Computed values

Within DD-PBE0 on HSE06 geometries, the vacancy-C pair (V_Si–C_Si) in 4H-SiC (P63mc) (4H phase, S = 1/2 center at the Si h site and Si k site, net charge -3 e, local symmetry close to Cs) is found to have a total spin-up minus spin-down population of the C atoms of 0.95 electrons and a total spin-up minus spin-down population of the Si atoms of 0.05 electrons.